rhombohedral AlF3, Be(Al) defect by hybrid DFT (HSE06) => distance from the Be atom to its nearest neighbour, F (charge +1) 1.50 Å, displacement of the Be atom from the lattice site (charge +1) 0.74 Å, distance from the Be atom to its nearest neighbour, F (charge 0) 1.54 Å, displacement of the Be atom from the lattice site (charge 0) 0.40 Å